Calculated properties

β-Si<sub>3</sub>N<sub>4</sub>(0001) (6.0 NH<sub>2</sub>/nm², 6.0 NH/nm²), Hf atom (bonded to 4 F, and to N of the surface) of intact adsorbed HfF4, coverage 0.67 × 10¹⁴ cm⁻² by r2SCAN on r2SCAN+rVV10 geometries -> Hf Bader charge (ground state) 2.69 e